First-principles data

According to GFN1-xTB (tight binding), Ge8Si7C [Cm] (at 4 GPa) has a volume of 20.5 Å³/atom.
At the PET-MAD-S 1.6 (machine-learned potential) level, Ga4AlN5 [R-3m] shows a volume of 9.1 Å³/atom.